First-principles data

Task: estimate the HISS result for Ga on Hf's site near the interface of amorphous HfO2 on amorphous InGa3Zn2O8 (1.5 Å into the amorphous HfO2 from interface 2, at a site bonded to 6 O) (remark: one site in one model; a metastable level in HSE06; includes a wider rearrangement of the stack; the same calculation in HSE06 missed its lab check).
Answer: trap energy E_T − E_V for the 0/-1 transition, with respect to the a-InGa₃Zn₂O₈ valence band 1.78 eV

Task: estimate the r2SCAN result for interstitial O near the a-Al₂O₃/a-InGa₃Zn₂O₈ interface (5.8 Å into the amorphous InGa3Zn2O8 from interface 1, bonded to 1 O at charge +2, bonded to 1 Ga + 2 In + 1 Zn at charge -2) (remark: one site in one model; the glass itself may hold the carrier; the defect moves or rebonds away from this site; the same calculation in HSE06 missed its lab check).
Answer: trap energy E_T − E_V for the +1/0 transition, with respect to the a-InGa₃Zn₂O₈ valence band 0.26 eV